DFT results

Crystal  System  Functional  Remark  Result
acetic acid adsorbed on AlN(10-10), with one NH2 on each top Al and one H on each top N  coverage 1.08 per nm², reacted: split into C2H3O2 (unbound) and H (on N), 1 O-H bond opened  HSE06-D3//r2SCAN+rVV10  not checked against measurements; other products may be lower  reactive adsorption energy from the gas (negative if exothermic) -1.22 eV
wet-etch step in which aqueous F⁻ breaks the Hf-N bond of Hf(OH)3-NHHf(OH)3 (a surface cluster model of surface-oxidized hafnium nitride)  extra explicit waters: 3, etchant: 1 M, path: new group binds to the metal first  r2SCAN-D4/SMD//B3LYP-D4  this method missed its lab check; the change with temperature is unreliable; the metal has fewer neighbors than in many solids, so may react far more easily than its film; the metal may hold too few waters; ωB97M-V's barriers on metals are below measured ones; forms with a further bridge, which can be much lower, were left out  log10 of the Eyring rate per bond in s⁻¹ (80 °C, 1 mol/L of etchant) 4.3